Within r2SCAN, CrB-type HfAl(110) (12.3 Å slab) is found to have a mean nearest-neighbor separation of 2.726 angstrom, a film thickness measured between the outermost atomic centers of 10.92 angstrom and a shortest interatomic distance of 2.610 angstrom.
U$_2$N$_2$Te(101) (space group I4/mmm, #139) (11.0 Å slab) was studied in mBEEF (remark: doubtful: it includes the strain energy of another functional's geometry), where its specific surface energy equals 1.0 J/m².
Within AM05, a neutral Mg vacancy in CaMg2Au2 (space group P4/mmm) (30-atom cell, from the pure elements) (remark: doubtful: it includes the strain energy of another functional's geometry) is found to have a defect formation energy of 1.0 eV.
Ti4Co7Ge6 (space group Im-3m) was studied in r2SCAN, where its lattice parameter along the a axis equals 7.593 angstrom.
A substitutional palladium impurity at the cobalt site in Heusler Co$_2$MnGa (space group Fm$\bar{3}$m, #225) (site fraction 1/16) was studied in r2SCAN, where its density of states within about 0.4 eV of the Fermi energy equals 0.735 states/eV per atom, its spin polarization near E$_F$ equals 3.87 %, its total spin moment per cell equals 36.35 μ_B and its maximum spin magnetic moment on a single atom equals 3.155 μ_B.
Al$_2$GaP$_3$ (space group C2/m, #12) was studied in r2SCAN, where its lattice parameter along the a axis equals 6.192 angstrom, its unit cell dimension b equals 10.81 angstrom, its length of lattice vector c equals 3.582 angstrom, its ρ$_{calc}$ equals 3.672 g cm⁻³, its mean nearest-neighbor separation equals 2.520 angstrom and its mean P–neighbor distance (6 nearest neighbors) equals 2.537 angstrom.
Within r2SCAN, a substitutional lanthanum impurity at the strontium site (site 1 of 2) in Ba$_7$Sr$_4$Ca (space group P$\bar{3}$m1, #164) (site fraction 1/16) (remark: doubtful: the cells may be in different spin or electronic states, so their differences needn't come from the stated change) is found to have an energy of substitution of -0.6 eV.
TbH$_2$O$_2$Cl(010) (space group P2$_1$/m, #11) (3.6 Å slab) was studied in HSE06 (remark: not the ground state; doubtful: the cells may differ in a second way, such as a distortion that only some of them made, so their differences needn't come from the stated change), where its EA equals 1.5 eV.
Ni$_2$SnAs (space group Pmmn, #59) was studied in r2SCAN+rVV10, where its V/N equals 15 Å³ per atom.
Within PBEsol, Co substituting for Ni in Ca4NiO6 (space group R-3c) (1 in 4) is found to have a total spin moment per cell of 1 μ_B and a maximum spin magnetic moment on a single atom of 0.741 μ_B.
Within HSE06, ZnInNO(100) (space group Pca2$_1$, #29) (8.8 Å slab) is found to have a mean nearest-neighbor separation of 1.962 angstrom, a film thickness measured between the outermost atomic centers of 6.996 angstrom and a shortest interatomic distance of 1.874 angstrom.
BaMoSbO$_6$(11$\bar{2}$0) (space group P312, #149) (5.4 Å slab) was studied in HSE06 (remark: doubtful: the cell's symmetry or starting geometry may have kept it from a lower structure), where its computed bandgap energy equals 0.7 eV.
Within r2SCAN, Sn$_6$SSe$_5$(010) (space group C2/m, #12) (18.9 Å slab) is found to have a specific surface energy of 0.3 J/m².
Within optB86b-vdW, a neutral zinc vacancy (site 3 of 8) in Zn$_8$S$_5$SeTe$_2$ (space group P3m1, #156) (48-atom supercell, referenced to the pure elements) (remark: doubtful: it includes the strain energy of another functional's geometry) is found to have a defect formation energy of 2.5 eV.
A neutral tin-on-antimony antisite defect in Cu$_4$SnSb (space group F$\bar{4}$3m, #216) (24-atom supercell, referenced to the pure elements) was studied in PBEsol, where its defect formation energy equals -0.3 eV.
Within WC, MgCuSnS$_4$ (space group Imma, #74) is found to have a density of states within about 0.4 eV of the Fermi energy of 0.654 states/eV per atom.
Within PET-OMat-S (machine-learned potential), Mg2PdBi (space group P4/mmm) (remark: doubtful: it relaxed to a cell whose proportions differ from the given one's by over 8%) is found to have a Hill shear modulus of 12.36 GPa, a VRH-averaged elastic modulus E of 34.20 GPa, an elastic stiffness coefficient c$_{11}$ of 101.9 GPa, an elastic stiffness coefficient c$_{12}$ of 29.02 GPa, an elastic stiffness coefficient c$_{13}$ of 31.92 GPa and an elastic stiffness coefficient c$_{33}$ of 61.93 GPa.
The (001) surface of Ga2GeO5 (space group Cmcm) (14.4 Å film) was studied in r2SCAN, where its specific surface energy equals 1.3 J/m².
A substitutional silicon impurity at the aluminum site in WCrFeAl (space group F$\bar{4}$3m, #216) (site fraction 1/8) was studied in r2SCAN+rVV10, where its total spin moment per cell equals 7.053 μ_B.
Cr substituting for Rh in NaRhSe2 (space group R-3m) (1 in 7) was studied in LDA, where its computed maximum bandgap in the neighbourhood of the Fermi energy equals 0.450 eV and its computed E$_{LUMO}$ − E$_{HOMO}$ equals 0.450 eV.
Within HSEsol, a substitutional bromine impurity at the tellurium site (site 2 of 5) in TiPt$_4$Se$_5$Te$_5$ (space group P3m1, #156) (site fraction 1/15) is found to have a total spin moment per cell of 0.545 μ_B and a maximum spin magnetic moment on a single atom of 0.083 μ_B.
U$_2$RhSi$_3$ (space group P6/mmm, #191) was studied in r2SCAN, where its density of states within about 0.4 eV of the Fermi energy equals 0.942 states/eV per atom, its spin polarization near E$_F$ equals 58.60 % and its maximum spin magnetic moment on a single atom equals 2.235 μ_B.
Within r2SCAN+D3(BJ)-ATM, YGaGe(11$\bar{2}$0) (space group P3m1, #156) (6.2 Å slab) (remark: doubtful: the cells may differ in a second way, such as a distortion that only some of them made, so their differences needn't come from the stated change) is found to have a specific surface energy of 1.1 J/m².
Within MACE-MPA-0 (machine-learned potential), a substitutional chlorine impurity at the sulfur site (site 6 of 7) in W$_2$V$_2$S$_7$Se (space group P3m1, #156) (site fraction 1/21) (remark: doubtful: it includes the strain energy of another functional's geometry) is found to have an energy of substitution of -0.5 eV.
Within HSE06, a neutral Ti vacancy (site 2 of 2) in ZrTi3N2 (space group Amm2) (24-atom cell) is found to have a density of states within about 0.4 eV of the Fermi energy of 0.394 states/eV per atom.
Within r2SCAN, LaCoC (space group P21/c) is found to have a lattice parameter along the a axis of 5.333 angstrom, a unit cell dimension b of 6.250 angstrom, a length of lattice vector c of 6.501 angstrom, a ρ$_{calc}$ of 7.457 g cm⁻³, a mean nearest-neighbor separation of 2.185 angstrom and a β (conventional cell) of 120.4 degrees.
Within HSE06, the (101) surface of Zr4CoAg (space group P4/mcc) (8.3 Å film) is found to have a computed bandgap energy of 0.0 eV.
A substitutional bismuth impurity at the sulfur site in kesterite Cu$_2$ZnSnS$_4$ (site fraction 1/16) was studied in MS1 (remark: doubtful: it includes the strain energy of another functional's geometry), where its energy of substitution equals 2.2 eV.
SrCo$_2$Sb$_2$(101) (space group I4/mmm, #139) (4.0 Å slab) was studied in PBEsol (remark: doubtful), where its magnetic moment per atom equals 0.3 μ_B/atom.
A neutral lithium-on-niobium antisite defect in Li$_2$BaNb$_2$O$_7$ (space group I4/mmm, #139) (24-site supercell) was studied in WC, where its computed maximum bandgap in the neighbourhood of the Fermi energy equals 0.993 eV and its computed E$_{LUMO}$ − E$_{HOMO}$ equals 0.000 eV.
A (101) film of Mg2HfZn3 (about 12 Å thick ({310} on the underlying cubic axes), with Ca for the outermost Mg) was studied in optB88-vdW, where its density of states within about 0.2 eV of the Fermi energy equals 0.565 states/eV per atom.
Within r2SCAN, LaIr (space group P6$_3$/mmc, #194) is found to have a V/N of 25 Å³ per atom.